Computed values

SnBi4S7 in Cm (-3% uniaxial strain along [100]) was studied in B3PW91, where its calculated energy gap equals 1.24 eV.
Within HSE06+D3, C16H8N2 in P-1 (pressure: 0.5 GPa) is found to have a calculated energy gap of 2.11 eV.
Within PBE0, NbSI2 in C2 is found to have a calculated energy gap of 2.09 eV.
TeSe3O in P1 (+3% uniaxial strain along [010]) was studied in HSE06 hybrid DFT, where its calculated energy gap equals 1.82 eV.